{"compound": "SrH2S2", "space_group": "P-3m1", "system": "neutral Sr vacancy (V_{Sr}), calculated in a cell of 45 atoms", "method": "r2SCAN+rVV10", "remark": "doubtful: the result may have an error that comes from the set-up or the analysis", "largest atomic spin magnetic moment [μ_B]": 0.064}
{"compound": "MgCd3Zn2O6", "space_group": "Cm", "system": "neutral Cd on the Zn site (Cd_{Zn}) (site 1 of 2), relative to the pure elements, supercell of 24 atoms", "method": "HSE06 hybrid DFT", "remark": "doubtful: it includes the strain energy of another functional's geometry", "E_f [eV]": 1.3}
{"compound": "Mg4SnSeS2Te2", "space_group": "Pm", "method": "SevenNet-0 (machine-learned potential)", "formation energy from the elements [eV atom⁻¹]": -0.9}
{"compound": "V5Al4", "space_group": "I4/mmm", "system": "(110) surface, 18.4 Å film", "method": "r2SCAN+D3(BJ)", "density of states N(E) averaged over approximately EF ± 0.2 eV [states/eV per atom]": 0.617}
{"compound": "ZnP2", "space_group": "Pna21", "system": "Sb substituting for P (site 1 of 2), 1 in 16", "method": "HSE06 hybrid DFT", "theoretical max. energy gap near EF [eV]": 1.769, "theoretical HOMO-LUMO energy gap ΔEHL [eV]": 1.769, "observed": "undoped ZnP2 (β): band gap = 1.6 eV (single crystal, direct, forbidden transition, E perpendicular to c, optical absorption)"}
{"compound": "ordered KTa0.5Nb0.5O3", "space_group": "Imm2", "method": "HSE06 hybrid DFT", "average electron effective mass [m0]": 0.48}
{"compound": "Sc4Ru2PdGa", "space_group": "R-3m", "system": "(11-20) surface, 11.4 Å film", "method": "vdW-DF3-opt1", "density of states N(E) averaged over approximately EF ± 0.2 eV [states/eV per atom]": 0.656}
{"compound": "AuAgSn2", "space_group": "P21/m", "method": "WC", "density of states N(E) averaged over approximately EF ± 0.2 eV [states/eV per atom]": 0.403}